First-principles data

[r²SCAN] Hf₈CoRhZn₂ (space group I4/mmm): calculated band gap = 0.0 eV
[r²SCAN+D3(BJ)] Ba₄PoTe₃ (space group Pm-3m): static dielectric constant = 11